DFT results

crystal & case & method & remark & vertical ionisation energy (VIE) [eV] & adiabatic ionization potential [eV] & electron affinity at the fixed neutral geometry [eV] & electron affinity E(optimized neutral) − E(optimized anion) [eV] & vertical detachment energy (VDE) of the anion [eV] \\
\hline
gaseous Si(OMe)2(OiPr) & name: isopropoxodimethoxosilicon & B2GP-PLYP-D3(BJ)//ωB97X-D3(BJ) & not checked against measurements & 7.44 & 5.81 & 0.44 & 1.33 & 2.24 \\